Computed values

Li3AgSi2O6 [P21]; PBEsol; computed bandgap energy 2.12 eV
ZrNi₄Ga [No. 216]; PBEsol; computed bandgap energy 0.00 eV
ordered V₄Mo₀.₅W₀.₅Al [No. 139]; HISS; computed bandgap energy 0.00 eV
BaSrTaNbO₇ [No. 1]; r2SCAN; formation energy from the elements -3.14 eV atom⁻¹